gas-phase reaction MoCp2 + Si(OH)(OSiH3)3 → MoH(OSi(OSiH3)3)Cp2, second reactant: a molecular model of a lone silanol; surface modeled: silica; ωB97X-D3(BJ); ΔS of reaction at 1 bar and 298 K: -242.6 J/(mol K); ΔZPE_rxn: 11.2 kJ/mol
uncoated NiAl(110) substrate, ordered monolayer of the thiol C12H10S (R-SH → RS* + ½ H2, R = biphenyl-4-yl), 4.33 molecules per nm², 2 per cell; BEEF-vdW on rev-vdW-DF2 geometries (remark: this kind of calculation missed its lab check; such changes were mostly too negative); work-function modification Δϕ due to the coating: -1.33 eV
pristine (0001) facet of Co, ordered monolayer of the phosphonic acid C18H39O3P (R-PO(OH)2 → RPO3H* + ½ H2, R = octadecyl), 3.17 molecules per nm², 1 per cell; BEEF-vdW on rev-vdW-DF2 geometries (remark: not checked against measurements; uncertain by about 0.2 μB); coating-induced spin moment change of the ferromagnetic slab: 0.1 μB per molecule
Ta2AlC in P63/mmc, Mg migration by the vacancy mechanism, on Al's site, paired with a vacancy of Al; optB86b-vdW on r2SCAN geometries (remark: the same calculation in r2SCAN missed its lab check; diffusion in real samples may be far faster); Q with thermal equilibrium vacancies (relative to bulk Al): 3.79 eV
surface step SiI3OC(CH3)(CHC(CH3)(O))* → acac* + SiI3* on the Ni/Si-terminated NiSi(010) surface (axes b < a < c), acac: acetylacetonate; RPBE//rev-vdW-DF2 (remark: a lower, chelated state may have been missed; it probably has a faster way to split; may include a sideways shift of the top layer, which this method favours; only an estimate, as no saddle converged; the top lies below the separated reactants or products); reaction barrier measured from the adsorbed reactant: -0.06 eV
N in place of O with additional H near the interface of amorphous SiO2 atop amorphous InGaZnO4 in model 2, 1.5 Å into the amorphous InGaZnO4 from interface 1; hybrid DFT (HSE06) (remark: one site in one model; includes a wider rearrangement of the stack; a lower state of another sort isn't counted; an unsure charge correction; the passivant doesn't stay bonded at the defect; a nearby site is lower; its depth differs with its charge; not checked against measurements); ΔE of the passivation reaction with H2 molecules as reference, E_F = midgap of a-InGaZnO4 (ΔE < 0 exothermic): -1.46 eV
MoO2Br2 adsorbed on Mo/Si-terminated tetragonal MoSi2(110); r2SCAN+rVV10//rev-vdW-DF2 (remark: the same calculation in rev-vdW-DF2 missed its lab check on binding energies); ΔG_ads (harmonic approximation, 200 °C, 10 Pa): -2.74 eV; ΔG_ads (harmonic approximation, 300 °C, 10 Pa): -2.44 eV; ΔG_ads (harmonic approximation, 400 °C, 10 Pa): -2.15 eV
α-cristobalite SiO2(101) with 4.9 single silanols per nm², band of the Hf-O stretch of OH bonded to Hf (mixed with the bend of OH bonded to Hf; the 2nd highest in wavenumber of 3 such; one mode per cell) at the reacting site before the step Hf-O-H* + SiH(NMe2)3 → Hf-O-SiH(NMe2)2* + HNMe2 (earlier: HfCl4 binds at O-H and loses Cl as HCl, then H2O replaces the grafted group's Cl with OH, releasing HCl (three times)), 1.6 nm² cell; DFT (PBEsol); average bond length for the stretching mode: 1.993 Å
β-Si3N4(0001) (6.0 NH2/nm², 6.0 NH/nm²), surface N atom (bonded to 2 H and Si, and to Ni of the adsorbate; 0.1 Å below the adsorbate-free surface's top heavy atom; one of 2 alike) beside the adsorbed product of the step N-H* + NiCp2 → N-Ni(C5H5)* + CpH, coverage 0.67 per nm²; r2SCAN on r2SCAN+rVV10 geometries (remark: the product may have lower forms); Bader charge on N in the ground state: -1.52 e; Bader atomic charge q(N) in the core-hole final state, hole charge counted: -1.42 e
monoclinic ZrO2 in P21/c, Si on Zr's site next to Y on Zr's site, charge 0, spin 1/2, about C1 symmetry, nucleus: Zr with 7 O at 2.03 to 2.28 Å, 4.24 Å from the atom with the most spin; r2SCAN on HSE06 geometries (remark: a lower, rearranged state exists; the isotropic part is numerically unsure by about 3 MHz; the isotropic part lacks core polarization; in a test radical the isotropic part was over 25% off the all-electron value); isotropic hyperfine parameter a for zirconium-91: -24.4 MHz
H-terminated Ge(100)-(2×1) with one H per dimer atom, reaction Ge-H* + AlMe3 → Ge-Me* + AlHMe2 (ligand's swap with surface hydrogen), 1.28 nm² cell; transition-state theory on HSE06-D3(BJ)//r2SCAN+rVV10 (remark: not checked against measurements); base-10 logarithm of the rate constant (s⁻¹) at 300 °C, with the adsorbed state as the initial state: 2.7; base-10 logarithm of the rate constant (s⁻¹) at 400 °C, with the adsorbed state as the initial state: 4.1
gaseous MnCp(CO)2(NCMe), name: (acetonitrile)dicarbonyl(cyclopentadienyl)manganese; r2SCAN-D4//ωB97X-D3(BJ) (remark: not checked against measurements; the double hybrid and the other functionals disagree); adiabatic ionization potential: 6.43 eV
polar orthorhombic (Pca21) HfO2 with N on 3.12% of the anion sites and compensating vacancies on 1.56% of the O sites, (111) film at 0% biaxial strain, Hf32O61N2 cell, uniform polarization reversal with the polar and spacer layers swapping roles; DFT (PBEsol) (remark: not checked against measurements); energy difference between the reversed and initial states at fixed dopant positions: 33.6 meV per formula unit; half of the polarisation reversal 2P_s along the c-axis: 52.1 μC cm⁻²
(110) surface of silicon with one H atop every top-layer Si atom, etch step (*Si)(*SiH)SiI2 + I(g) → (*Si)SiI3 + *SiH• (I• breaking the Si-Si chain bond; once the site has reacted with 1 HI), 1.25 nm² cell; RPBE//r2SCAN+rVV10 (remark: not checked against measurements; other bonds change too; without the halogen atom's spin-orbit coupling); reaction energy relative to the separated reactants: -1.96 eV
monoclinic HfO2, space group P21/c, doped with potassium (6.25% of cation sites) and containing 4.69% compensating oxygen vacancies, stress-free, one quasi-random Hf30K2O61 cell; r2SCAN+rVV10 (remark: not checked against measurements); K_VRH: 177 GPa; VRH shear modulus: 89 GPa
distorted, bare (100) slab of cubic TaN, C atom (bonded to 3 H and C; one of 2 alike) of intact adsorbed Ru(EtCp)2, coverage 0.65 per nm²; PBEsol ΔSCF on r2SCAN+rVV10 geometries (remark: not checked against measurements; the thin slab distorts; the surface is metastable, as it has a lower form; a lower magnetic state wasn't used; partly dissociated, with a bond stretched by over 18%; the slab is probably too thin, so it may be 0.4 eV off; a bond of the surface opens; the hole is probably overscreened in this small cell; a charge-transfer final state, so the main line may lie higher); core-level C 1s binding-energy shift (relative to C bonded to 3 H and C in gaseous Ru(EtCp)2, after adding the adsorbate-free surface's work function): -0.98 eV